Q: What does r2SCAN molecular dynamics give for the recoil ejection of GeH from the surface of Ge(111) surface with every top-layer atom capped by a single H (7.214 eV of recoil energy imparted along the outward normal to the entire GeH moiety, attached via 3 Ge–Ge bonds with its Ge lying 1.55 Å beneath the topmost atom, 1.25 nm² simulation cell, 0 K, single run)?
A: The sphere-integrated magnetic moment on the GeH fragment after 167.96 fs is 0.35 μ_B.

Task: estimate the r2SCAN molecular dynamics result for the recoil ejection of GeH from the surface of H-covered Si0.5Ge0.5(100)(2×1) (two H per dimer, one on each atom) (kick along the outward normal to the group GeH as a whole, which has 1 Ge-Ge and 2 Ge-Si bonds to the surface and whose Ge lies 1.46 Å below the highest atom, 1.22 nm² cell at 0 K, one trajectory after a recoil of 9.53 eV).
Answer: sphere-integrated magnetic moment on the GeH fragment after 10.32 fs 0.00 μ_B, sphere-integrated magnetic moment on the GeH fragment after 21.69 fs 0.00 μ_B, sphere-integrated magnetic moment on the GeH fragment after 35.46 fs 0.00 μ_B, sphere-integrated magnetic moment on the GeH fragment after 50.18 fs 0.00 μ_B, sphere-integrated magnetic moment on the GeH fragment after 68.05 fs 0.00 μ_B and sphere-integrated magnetic moment on the GeH fragment after 88.24 fs 0.00 μ_B